Simulation summary

Compound & Space group & Theory & Result \\
\hline
monoclinic LaMgFeSnO$_{6}$ & #7 & r²SCAN+U & mean Bader effective charge Q$_{B}$ of La 2.14 e; mean Bader effective charge Q$_{B}$ of Mg 1.77 e; mean Bader effective charge Q$_{B}$ of Fe 1.93 e; mean Bader effective charge Q$_{B}$ of Sn 2.51 e; mean Bader effective charge Q$_{B}$ of O -1.39 e \\
orthorhombic EuPdSb & #62 & DFT (r2SCAN) & mean Bader effective charge Q$_{B}$ of Eu 1.36 e; mean Bader effective charge Q$_{B}$ of Pd -0.76 e; mean Bader effective charge Q$_{B}$ of Sb -0.60 e \\
rhombohedral SrLa$_{2}$Pt$_{9}$ & #166 & DFT (r2SCAN) & mean Bader effective charge Q$_{B}$ of Sr 1.44 e; mean Bader effective charge Q$_{B}$ of La 1.62 e; mean Bader effective charge Q$_{B}$ of Pt -0.52 e \\
tetragonal Ge$_{3}$O$_{4}$ & #135 & DFT (r2SCAN) & mean Bader effective charge Q$_{B}$ of Ge 1.74 e; mean Bader effective charge Q$_{B}$ of O -1.31 e \\